Calculated properties

Compound; Space group; System; Method; Remark; Result
shorted metal-ferroelectric-metal structure of Pca2_1 Hf0.5Zr0.5O2(001) with W(110) as top and bottom electrodes; -; ordered-alloy slab of 8 cation planes, bcc W strained to fit the slab, abrupt single-domain approximation, all terminating cations at the upper interface exchanged for La with 1/2 O taken out there for each, upward polarization with respect to cubic fluorite; r²SCAN+rVV10; not checked against measurements; internal electric field along the film normal (positive along the polarization) 0.4 MV/cm
hydrolytic cleavage of the germanium–silicon bond of the SiGe model compound GeH2F-SiH3 by H2O in an aqueous medium; -; 3 additional explicit water molecules, pure water, direct pathway without an adduct; ωB97M-V/SMD//B3LYP-D4; "this method missed its lab check; ωB97M-V's barriers for Ge and SiGe are far above those from measured etch rates"; "overall free-energy barrier ΔG‡ (25 °C, largest climb from the reactants or any earlier minimum) 166.1 kJ/mol; common logarithm of the transition-state theory (TST) rate per bond per second in pure water at 25 °C -16.3"
manganese-doped silicon (Fd-3m) with a substitutional dopant concentration of 7.7×10²⁰ cm⁻³ (1.56 at.%); -; without spin-orbit coupling, r2SCAN cell size and shape kept as before doping, periodically spaced neutral dopants, local point group -43m; LAK on r²SCAN geometries; not checked against measurements; "magnetic moment per impurity atom 3 Bohr magnetons; local magnetization on Mn 3.58 Bohr magnetons; contribution of Mn's neighbours to the magnetic moment -0.36 Bohr magnetons"
reaction of PtCl2(CO)2 with H2O2 to form Pt(OOH)Cl(CO)2 and HCl in the gas phase; -; -; PW6B95-D3(BJ)//ωB97X-D3(BJ); the same calculation in ωB97M-V missed its lab check on transition metals' reaction enthalpies; enthalpy change of the reaction at 298 K 61.3 kJ/mol
interstitial O near the interface of orthorhombic Hf0.5Zr0.5O2(100) on amorphous SiO2; -; 0.4 Å into the orthorhombic Hf0.5Zr0.5O2 from interface 1, bonded to 1 Hf + 2 O at charge +2, bonded to 1 Hf + 1 Si + 1 Zr at charge -2; HSE06; "one site in one model; the defect moves or rebonds away from this site; this method missed its lab check"; Hubbard U of the defect level, U_eff, with q = -1 as the middle charge state -1.01 eV
Si-I; -; substitutional Ga impurity next to a substitutional Au impurity (GaSi–AuSi), charge 0, spin 1, about C3v symmetry, nucleus: Si with 3 Si at 2.34 to 2.37 Å and 1 Ga at 2.39 Å, 4.01 Å from the atom with the most spin, mean of 3 alike; PBEsol on HSE06 geometries; "the ground state is unsure; the isotropic part lacks core polarization"; "Si-29 contact hyperfine constant -5.92 MHz; anisotropic ²⁹Si hyperfine constant b (A∥ = a + 2b) -2.12 MHz"
oxygen-substituted layered hexagonal Al0.75Sc0.25N, held flat, with O on 6.25% of anion sites and charge-compensating vacancies on 2.08% of cation sites; -; pinned to the wurtzite polymorph's (0001) surface mesh, biaxial in-plane strain of -2%, cation disorder from a single Al35Sc12N45O3 SQS; PBEsol; not checked against measurements; ΔE relative to the wurtzite film 382.3 meV per formula unit
clean copper (110) surface; -; reaction WCl5 → WCl4* + Cl* (dissociative adsorption), A = 1.08 nm² per surface cell; transition-state theory on RPBE//r²SCAN+rVV10; r2SCAN+rVV10 missed its lab check on barriers; "log10(k/s⁻¹) from the adsorbed state at 100 °C 10.2; log10(k/s⁻¹) from the adsorbed state at 200 °C 10.7; log10(k/s⁻¹) from the adsorbed state at 300 °C 11.1; log10(k/s⁻¹) from the adsorbed state at 400 °C 11.3"
Ga-Zn-O in the amorphous phase (Ga:Zn at. ratio 5:1); -; "O atom (of a hydroxyl; neighbours Ga at 1.92 Å (which has 5 O), Ga at 1.95 Å (4 O); H at 0.989 Å; 0.99 Å from the defect) at interstitial H (charge +1; as a hydroxyl; nearest metals Ga at 2.4 Å, Ga at 2.4 Å, Ga at 2.4 Å, Ga at 2.5 Å and Ga at 2.9 Å), broadened by 1 eV, energy scale aligned to the experimental peak of ZnO"; r²SCAN with a full core hole; "such values missed their lab check; a learned potential made the glass"; "X-ray absorption onset E_onset at the O K edge (0.25 Mb criterion) 534.43 eV; absorption-weighted mean photon energy ⟨E⟩ at the O K edge from 528 to 548 eV 539.62 eV; O K-edge absorption peak energy (single peak) 538.5 eV"
beta-Ga2O3; -; Cl on the O site next to Be on the Ga site (ClO–BeGa), charge +1, spin 1/2, on the Ga site with 4 O at a mean 1.84 Å and the O site with 3 Ga at a mean 1.91 Å, about C1 symmetry, nucleus: Ga with 4 O at 1.82 to 1.88 Å, 3.27 Å from the atom with the most spin; HSE06; -; "⁶⁹Ga quadrupolar coupling constant C_Q 24.2 MHz; quadrupole asymmetry parameter 0.77; integrated spin magnetization in the atom's Voronoi volume -0.003 electrons; atomic s spin population ρ_s (PAW sphere) -0.002 electrons; l = 1 component of the spin population in the atom's PAW sphere -0.004 electrons; d-orbital spin population in the atom's PAW sphere 0.002 electrons"
H-saturated Si0.5Ge0.5(100)-(2×1) with one H per dimerized surface atom; -; "band of the symmetric Hf-N stretch of N bonded to two C and Hf (mixed with the rock of CH3 bonded to N; symmetric N-C stretch of CH3 bonded to N; one mode per cell) at the reacting site after the step Si-H* + Hf(NMe2)4 → Si-Hf(NMe2)3* + HNMe2, in-plane cell area of 1.2 nm²"; r²SCAN+rVV10; "not checked against measurements; one random arrangement of the alloy; the product may have lower forms"; IR band intensity per simulation cell (electric field along the surface normal) 2.8 km/mol
gaseous SbI2; -; name: antimony diiodide; binary-encounter-Bethe (BEB) theory on G0W0 levels//ωB97X-D3(BJ); not checked against measurements; "⟨σ_ion v⟩ for Maxwellian electrons at kT_e = 2 eV 1.2e-15 m³/s; ⟨σ_ion v⟩ for Maxwellian electrons at kT_e = 3 eV 7.8e-15 m³/s; ⟨σ_ion v⟩ for Maxwellian electrons at kT_e = 5 eV 4e-14 m³/s; ⟨σ_ion v⟩ for Maxwellian electrons at kT_e = 10 eV 1.6e-13 m³/s"
gas-phase protolysis Cu(dmap)2 + HN(CH3)2 → Cu(N(CH3)2)(dmap) + Hdmap; -; Hdmap: 1-dimethylamino-2-propanol, dmap: 1-dimethylamino-2-propoxide; transition-state theory with Eckart tunneling on PW6B95-D3(BJ)//ωB97X-D3(BJ); the same calculation in ωB97M-V missed its lab check on rates; "common logarithm of the high-pressure limiting rate coefficient in cm³ molecule⁻¹ s⁻¹ at 100 °C -21.9; common logarithm of the high-pressure limiting rate coefficient in cm³ molecule⁻¹ s⁻¹ at 200 °C -20.5; common logarithm of the high-pressure limiting rate coefficient in cm³ molecule⁻¹ s⁻¹ at 300 °C -19.5; common logarithm of the high-pressure limiting rate coefficient in cm³ molecule⁻¹ s⁻¹ at 400 °C -18.8"
hexagonal GaN; -; Mg on the Ga site next to Cd on the Ga site (MgGa–CdGa), net charge 0, S = 1 spin state, roughly Cs-symmetric; HSE06; -; "N↑ − N↓ summed over all Cd atoms 0.08 electrons; N↑ − N↓ summed over all Ga atoms -0.06 electrons; N↑ − N↓ summed over all Mg atoms 0.00 electrons; N↑ − N↓ summed over all N atoms 1.97 electrons"
PdSi; Pnma; (001) surface, MnP-type structure, axes b < a < c, 18.4 Å slab, relaxed in the 1×1 cell, cut between atomic planes 0.89 Å apart, with Si outermost on both sides, for the Pd atom 1.36 Å below the outermost atom; r2SCAN; -; "atomic displacement along the outward surface normal from the bulk-truncated position -0.02 angstrom; lateral atomic relaxation from the bulk-truncated position 0.01 angstrom; Bader charge -0.70 e; nearest Pd–Si separation 2.402 angstrom"
HfC; Fm-3m; Ir on the C site (IrC); r2SCAN; -; "Ir Bader charge -1.66 e; μ(Ir) 0 Bohr magnetons; V_rel 17.0 Å^3; nearest Ir–Hf separation 2.50 angstrom"